Crystal, Case, Method, Remark, Result
sphalerite-structure GaN:Y (8.33 at.% of cations), "stress-free, Ga44Y4N48 SQS supercell, one configuration", r2SCAN+rVV10, -, cell volume normalised by the number of cation sites 23.57 Å³
Sc-substituted wurtzite GaN (33.3% cation-site substitution), "(0001) film biaxially strained by -2%, one Ga32Sc16N48 SQS, P reversal in 48 f.u., lowest path found, path unconstrained", r2SCAN+rVV10, -, volume per cation site (TS) 24.49 Å³; axial ratio c/a of the saddle-point configuration 1.673; calculated band gap (at the transition state) 2.6 eV
polar orthorhombic Hf0.5Zr0.5O2 (space group 29) with cation-site Pb at 9.38% and compensating O vacancies on 4.69% of the O sublattice, "stress-free, single Zr15Hf14Pb3O61 special quasirandom structure, lowest-barrier path found without constraints for polarization reversal in 32 formula units", r2SCAN+rVV10, -, volume per cation site (TS) 33.85 Å³; calculated band gap (at the transition state) 3.2 eV
"In,Nb-codoped polar orthorhombic HfO2 (Pca2₁) with 3.12% In and 3.12% Nb on the cation sites", "stress-free, Hf30InNbO64 SQS supercell, one configuration", r2SCAN+rVV10, -, cell volume normalised by the number of cation sites 33.11 Å³; ⟨δ_polar⟩ of the anions from fluorite sites 0.286 Å
layered hexagonal AlN constrained to remain unbuckled with Y/(total cations) = 25% and the dopants filling entire cation rows along the c direction, "Al36Y12N48 supercell, zero stress", r2SCAN+rVV10, -, cell volume normalised by the number of cation sites 23.21 Å³; c/a ratio 1.322
tetragonal (P42/nmc) ZrO2 with Si on 6.25% of the cation sites, "clamped to the polar phase's (001) plane at 0% biaxial strain, in its own lowest orientation, one quasi-random Zr30Si2O64 cell", r2SCAN+rVV10, "the tetragonal cell is distorted, and is tetragonal only on average", cell volume normalised by the number of cation sites 33.80 Å³; mean in-plane stress (tensile positive) 0.9 GPa
Ga-substituted m-phase Hf0.5Zr0.5O2 (P21/c) with a Ga cation fraction of 12.5% and a compensating O-vacancy fraction of 3.12%, "lattice-matched to the polar phase's (111) plane under +2% biaxial strain, own minimum-energy orientation, cation disorder from a single Hf14Zr14Ga4O62 SQS", r2SCAN+rVV10, -, cell volume normalised by the number of cation sites 33.32 Å³; mean in-plane stress (tensile positive) -0.2 GPa
sphalerite-structure AlN:Sc (41.7 at.% of cations), "stress-free, Al28Sc20N48 SQS supercell, one configuration", r2SCAN+rVV10, -, cell volume normalised by the number of cation sites 23.90 Å³
wurtzite-structure ZnO containing 8.33 at.% lithium and 8.33 at.% scandium relative to total cations, "stress-free, Zn40Li4Sc4O48 SQS supercell, one configuration", r2SCAN+rVV10, -, cell volume normalised by the number of cation sites 23.53 Å³; c/a ratio 1.576; average internal structural parameter u 0.3896
"layered hexagonal Al0.67Sc0.33N alloyed with Ga (8.33% of the cation sublattice), flat layers imposed", "epitaxial constraint: wurtzite-phase (0001), biaxial strain +1%, single quasirandom configuration, Al28Sc16Ga4N48", r2SCAN+rVV10, -, cell volume normalised by the number of cation sites 21.09 Å³; c/a ratio 1.357; mean in-plane stress (tensile positive) -19.0 GPa
sphalerite-structure GaN:Yb (4.17 at.% of cations), "stress-free, Ga46Yb2N48 SQS supercell, one configuration", r2SCAN+rVV10, -, cell volume normalised by the number of cation sites 23.03 Å³
Er-substituted m-phase Hf0.5Zr0.5O2 (P21/c) with an Er cation fraction of 6.25% and a compensating O-vacancy fraction of 1.56%, "lattice-matched to the polar phase's (111) plane under +2% biaxial strain, own minimum-energy orientation, cation disorder from a single Hf15Zr15Er2O63 SQS", r2SCAN+rVV10, -, cell volume normalised by the number of cation sites 33.91 Å³; mean in-plane stress (tensile positive) -2.7 GPa
O-doped wurtzite AlN with O on 12.5% of anion sites and charge-compensating vacancies on 4.17% of cation sites, "stress: 0, cell: Al46N42O6, polarization reversal path: lowest found without constraints, formula units switched: 48", r2SCAN+rVV10, -, volume per cation site (TS) 21.04 Å³; axial ratio c/a of the saddle-point configuration 1.610; calculated band gap (at the transition state) 4.3 eV
"non-polar orthorhombic (Pbcn) HfO2 with Al on 6.25% of the cation sites and compensating vacancies on 1.56% of the O sites, with the dopants filling adjacent cation planes in turn, normal to the polar phase's b axis", "Hf30Al2O63 supercell, zero stress", r2SCAN+rVV10, -, cell volume normalised by the number of cation sites 35.74 Å³
rock salt Al0.67Sc0.33N with B on 2.08% of the cation sites, "stress-free, one quasi-random Al31Sc16BN48 cell", r2SCAN+rVV10, -, cell volume normalised by the number of cation sites 18.74 Å³
Ga-substituted wurtzite Al0.75Sc0.25N (8.33% cation-site substitution), "(0001) film biaxially strained by 0%, one Al32Sc12Ga4N48 SQS, P reversal in 48 f.u., lowest path found, path unconstrained", r2SCAN+rVV10, -, volume per cation site (TS) 22.79 Å³; axial ratio c/a of the saddle-point configuration 1.571; calculated band gap (at the transition state) 3.2 eV